| compound | space group | case | method | remark | result |
|---|---|---|---|---|---|
| U₂Ir₂Sn | P4/mbm, no. 127 | In_Sn defect, doped with 25% indium | DFT (LDA) | doubtful | cell spin magnetic moment 6.174 μ_B |
| In₃Al₃NP₅ | P3m1, no. 156 | Fe_Al defect (site 1 of 3), 1 out of 9 | optB88-vdW | doubtful: the moment doesn't fit the electron count, so bands are partly filled on this k-mesh | cell spin magnetic moment 4.75 μ_B; highest spin magnetic moment among all atomic sites 3.361 μ_B |
| MgSc2VO6 | P1 | neutral Ar interstitial, 30-atom cell | optPBE-vdW | - | cell spin magnetic moment 3 μ_B; highest spin magnetic moment among all atomic sites 0.918 μ_B |
| Mn₂Al₅ | R-3m, no. 166 | vanadium-for-Mn substitution, 1 out of 8 | mTASK | doubtful | cell spin magnetic moment 20.37 μ_B |
| tetragonal barium tungsten oxide | - | Ge_W defect, doped with 12.5% germanium | OFR2 | - | cell spin magnetic moment 2.002 μ_B; highest spin magnetic moment among all atomic sites 0.379 μ_B |
| Ba₃Sr₅Ti₈O₂₄ | P4/mmm, no. 123 | Ti_Sr× defect (site 2 of 4), supercell of 40 atoms | DFT-PBEsol | doubtful: the moment doesn't fit the electron count, so bands are partly filled on this k-mesh | cell spin magnetic moment 1.715 μ_B; highest spin magnetic moment among all atomic sites 1.224 μ_B |
| TlTaF₆ | R-3, no. 148 | Hᵢ× defect, supercell of 32 atoms | DFT-PBEsol | - | cell spin magnetic moment 1 μ_B; highest spin magnetic moment among all atomic sites 0.370 μ_B |
| Zr₃AgZn₂ | P4/mmm, no. 123 | vanadium-for-Zr substitution (13-fold site), 1 out of 12 | MS-PBEl | doubtful | cell spin magnetic moment 0.993 μ_B |
| zinc-blende gallium monophosphide | - | Zr_Ga defect, 1 out of 16 | rMS-RPBEl | - | cell spin magnetic moment 1 μ_B; highest spin magnetic moment among all atomic sites 0.494 μ_B |
| H₆CoN₂Cl₂ | Imma, no. 74 | Va_Cl× defect, supercell of 44 atoms | WC | doubtful: the moment doesn't fit the electron count, so bands are partly filled on this k-mesh | cell spin magnetic moment 5.403 μ_B; highest spin magnetic moment among all atomic sites 1.892 μ_B |
| AcHBrI | R3m, no. 160 | Se_Br defect, 1 out of 7 | rev-vdW-DF2 | - | cell spin magnetic moment 0.999 μ_B; highest spin magnetic moment among all atomic sites 0.375 μ_B |
| 2H-WS2 | P63/mmc | Pb substituting for W, 1 in 8 | rVV10 | doubtful: the moment doesn't fit the electron count, so bands are partly filled on this k-mesh | cell spin magnetic moment 1.036 μ_B; highest spin magnetic moment among all atomic sites 0.172 μ_B |
| delta-Pd₂Al₃ | - | vanadium-for-Al substitution (6-fold site), 1 out of 18 | hybrid DFT (HSE06) | doubtful | cell spin magnetic moment 2.923 μ_B |
| BaRuPtO6 | P312 | neutral O vacancy, 27-atom cell | HISS | - | cell spin magnetic moment 6 μ_B; highest spin magnetic moment among all atomic sites 1.856 μ_B |
| Ga₆As₅Sb | P3m1, no. 156 | Va_As× defect (site 2 of 5), supercell of 36 atoms | r²SCAN+D4 | doubtful | cell spin magnetic moment 0.500 μ_B; highest spin magnetic moment among all atomic sites 0.064 μ_B |
| InSiTe₃ | P-31m, no. 162 | Mo_Te defect, 1 out of 18 | rVV10 | doubtful | cell spin magnetic moment 2 μ_B |
| Rb₃KH₄ | Pm-3m, no. 221 | Va_H× defect (next to 6 Rb), supercell of 32 atoms | WC | - | cell spin magnetic moment 1 μ_B; highest spin magnetic moment among all atomic sites 0.133 μ_B |
| ScAgV₂O₇ | C2, no. 5 | Va_O× defect (site 3 of 4), supercell of 33 atoms | DFT (r2SCAN) | - | cell spin magnetic moment 2 μ_B; highest spin magnetic moment among all atomic sites 0.759 μ_B |
| LaHfNO₂ | I2₁2₁2₁, no. 24 | Va_La× defect, supercell of 30 atoms | optPBE-vdW | doubtful: the run may have ended in a false, metastable or unconverged electronic or spin state | cell spin magnetic moment 0.001 μ_B; highest spin magnetic moment among all atomic sites 0.000 μ_B |
| Mg₂FePd₉ | P4/mmm, no. 123 | Mg_Pd× defect (site 3 of 4), supercell of 48 atoms | BEEF-vdW | doubtful | cell spin magnetic moment 15.89 μ_B |
| Bi4Si3O12 | I-43d | Cu substituting for Si, 1 in 6 | DFT-PBEsol | - | cell spin magnetic moment 0.999 μ_B; highest spin magnetic moment among all atomic sites 0.129 μ_B |
| scandium dioxide | C2/m, no. 12 | P_O defect (next to 4 Sc), 1 out of 16 | r²SCAN+D3(BJ)-ATM | - | cell spin magnetic moment 1 μ_B; highest spin magnetic moment among all atomic sites 0.168 μ_B |
| caesium tribromide | R-3m, no. 166 | Se_Br defect (2-fold site), 1 out of 24 | hybrid DFT (HSE06) | - | cell spin magnetic moment 1 μ_B; highest spin magnetic moment among all atomic sites 0.496 μ_B |
| CsRbTe₃ | Cc, no. 9 | Sb_Te defect (5-fold site), 1 out of 18 | BLYP | - | cell spin magnetic moment 1 μ_B; highest spin magnetic moment among all atomic sites 0.448 μ_B |